DFT results

LDA predicts that tetragonal SnPt2Mg [#139] has an electronic DOS in a window of about ±0.2 eV centered on the Fermi energy of 0.398 states/eV per atom, a mean Fermi speed of 8.747 10⁵ m/s, a C11 of 246.1 GPa, a C12 of 91.74 GPa, a C13 of 168.9 GPa and a C33 of 168.8 GPa.